Simulation summary

Compound, System, Method, Calculated E_g (direct) [eV]
germanium-I(001), 21.3 Å film with H-terminated surfaces, PBEsol, 0.489